Simulation summary

Cd2Sn3O8 (C2/m), (1 1 0)-oriented surface, 10.9 Å film
functional: SCAN
ionization energy: 7.0 eV